First-principles data

Q: What does PBEsol give for ordered Cd₀.₅Mg₀.₁₂₅Zn₀.₃₇₅O (P1)?
A: The alloy formation enthalpy from the Cm parent compounds CdZnO₂ and CdMgO₂ is -0.794 meV atom⁻¹.